[PBEsol] Fe5RuPd4 (Cmmm), -2% biaxial strain in the (100) plane: volume per atom = 13 Å³ per atom